Calculated properties

ordered In₀.₅Ga₀.₅Sb (P3m1), -2% biaxial strain in the (0001) plane by LDA → computed energy band gap 0.00 eV; vs measured: unstrained In0.5Ga0.5Sb (alloy, F-43m): band gap 0.34 eV
NaCl-type yttrium antimonide by PBE+SOC → computed energy band gap 0.00 eV
ZnSc₂O₄ spinel by RPBE → computed energy band gap 3.08 eV
CuPt-ordered InP₀.₅As₀.₅ (R3m) by r²SCAN0 → computed energy band gap 1.69 eV
AgCuAl (P3m1), +2.4% uniaxial strain along [0001] by PBEsol → computed energy band gap 0.00 eV
orthorhombic tridymite (silica) (C222₁), -2.4% biaxial strain in the (001) plane by HSE06@PBE → computed energy band gap 7.40 eV; vs measured: unstrained SiO2 (phase not stated): band gap 9.0 eV (indirect)
NbCoAl (Amm2), +0.5% uniaxial strain along [010] by PBEsol → computed energy band gap 0.00 eV
Ge₃C (P3̄m1) by PBE → computed energy band gap 0.00 eV
Zr₂InC MAX phase, -1.5% biaxial strain in the (0001) plane by vdW-DF-cx → computed energy band gap 0.00 eV
AgBiAsI (R3m), on the lattice of AgBiPI by r²SCAN+D4 → computed energy band gap 0.20 eV
GeSi₅ (P3m1) by LDA → computed energy band gap 0.48 eV
gamma-CuBr (F-43m) by GW (G0W0@PBEsol) → computed energy band gap 1.19 eV; vs measured: band gap 3.0 eV (zincblende, direct, approximate)